Simulation summary

## Rb$_{4}$AgAuAs$_{2}$ in C2/m, no. 12
r²SCAN+rVV10 results
m$_{h}$* along a: 1.9 m_e
hole effective mass along the b axis: 3.6 m_e
c-axis hole effective mass: 5.0 m_e

## Fe$_{2}$CoNiN in P4/mmm, no. 123
r2SCAN results
absorption cross section per unit volume of a small sphere in water from 400 to 700 nm: 16 μm²/μm³
absorption cross section per unit volume of a small sphere in water from 700 to 1350 nm: 5.8 μm²/μm³

## MgHfIn$_{2}$ in P4/mmm, no. 123
r2SCAN results
Bader volume averaged over Mg sites: 6.6 Å^3
Bader volume averaged over Hf sites: 20.8 Å^3
Bader volume averaged over In sites: 28.6 Å^3

## CeGa in Cmcm, no. 63
r2SCAN results
logarithmic volume derivative of the magnetic moment: 0.57
K: 46.4 GPa

## La$_{8}$Ru$_{3}$Ir$_{2}$ in C2/m, no. 12
r2SCAN results
ρλ figure of merit along the worst transport axis: 57.0 ×10⁻¹⁶ Ω m²

## BaMgAsF in P4/nmm
GW (G₀W₀@r²SCAN) results
calculated minimum direct band gap: 2.87 eV
QP weight at the VBM: 0.78
spectral weight of the quasiparticle peak at the CBM: 0.80
calculated energy gap including spin-orbit interaction: 2.78 eV
calculated lowest direct bandgap including spin-orbit interaction: 2.78 eV

## PtSnS in Pca21
r2SCAN results
5d orbital population per Pt atom (occupied states): 8.8
centre of gravity of the occupied Pt 5d states with respect to the top of the valence band: -3.35 eV
5s orbital population per Sn atom (occupied states): 1.4
centre of gravity of the occupied Sn 5s states with respect to the top of the valence band: -7.15 eV
5p orbital population per Sn atom (occupied states): 2.3
centre of gravity of the occupied Sn 5p states with respect to the top of the valence band: -3.50 eV

## AgCu2PS4 in I-42m
HSE06 results
calculated energy gap: 2.5 eV

## Ba3Fe2Sn7 in Cmmm
r2SCAN results
V$_{zz}$(Fe): -1.63 ×10²¹ V/m²
iron electric field gradient (EFG) asymmetry parameter: 0.53

## Ti$_{4}$ZnGaC$_{2}$ in P$\bar{6}$m2, no. 187
r2SCAN results
calculated energy gap: 0.0 eV

## Ba2Sr3CaS6 in C2/m
r²SCAN+rVV10 results
modulus of the calcium nuclear quadrupole coupling e²Qq/h: 0.527 MHz
Ca NQR frequency ν$_{NQR}$ (highest line): 0.110 MHz

## CdBeTe2 in P-4m2
r²SCAN+rVV10 results
average volume per atom: 28 Å3/atom